First-principles data

r2SCAN run on tetragonal CmSe2 (P4/nmm, no. 129) finished: total magnetic moment per atom = 2.3 μB per atom
GAM run on K2NiPbO4 (P2/m), spins alternating (100) planes finished: total magnetic moment per atom = 0.0 μB per atom